DFT results

Formula, Symmetry, Case, Method, Remark, Eigenvalue of A(²⁹Si) closest to zero [MHz], Middle principal silicon-29 HFC value by magnitude [MHz], ²⁹Si A-tensor eigenvalue of greatest magnitude [MHz]
4H-silicon carbide, "P63mc, No. 186", "Ru_i center, 4H polytype, charge -1, spin 1/2, about C1 symmetry, nucleus: Si with 4 C at 1.76 to 1.90 Å, 3.81 Å from the atom with the most spin", HSE06, the isotropic part lacks core polarization, -30.5, -30.5, -36.5